Computed values

ordered Ga₀.₅Al₀.₅N [P3m1, no. 156] / DFT-r2SCAN (remark: doubtful: it includes the strain energy of another functional's geometry) / formation energy -1.2 eV/atom
ScNbSe₄ [P6̄m2, no. 187] / DFT (LDA) / formation energy -0.9 eV/atom
PbSnO₂ [I4̄m2, no. 119] / PBE+D3(BJ) / formation energy -1.2 eV/atom
Ga₄PN₃ [P4̄3m, no. 215] / PET-OMat-S (machine-learned potential) / formation energy -0.3 eV/atom